Simulation summary

1. Au2Sb (space group P6_3/mmc), Si on the Sb site (SiSb), 1 out of 8: PBEsol+D3(BJ) density of states within about 0.4 eV of the Fermi level 0.375 states/eV per atom